Simulation summary

formula & symmetry & functional & result \\
\hline
monoclinic SrRh2Si9 & C2/c & r²SCAN & bulk modulus 121 GPa \\
orthorhombic Sr2Pt2Sn & Fdd2 & r²SCAN & formation energy -0.94 eV per atom \\
rhombohedral Bi6TeO12 & R-3 & r²SCANh & formation energy -1.24 eV per atom \\
cubic magnesium indium selenide (MgIn2Se4) & Fd-3m & r²SCAN+rVV10 & shear modulus 21 GPa; Young's modulus 57 GPa \\